| crystal | case | theory | result |
|---|---|---|---|
| two-atom system of uncharged Tc and Ta in free space | lowest-energy state found, μ > 0 for Ta(δ+) polarity | scalar-relativistic r2SCAN | electric dipole moment at an internuclear distance of 0.8 Å -0.24 D; electric dipole moment at an internuclear distance of 0.9 Å 0.04 D; electric dipole moment at an internuclear distance of 1 Å 0.16 D; electric dipole moment at an internuclear distance of 1.1 Å 0.11 D; electric dipole moment at an internuclear distance of 1.2 Å 0.02 D; electric dipole moment at an internuclear distance of 1.3 Å -0.09 D |
| gaseous SiF(NH2)2 | name: diamidofluorosilicon | ωB97M-V without VV10//ωB97X-D3(BJ) | dipole moment 1.97 D |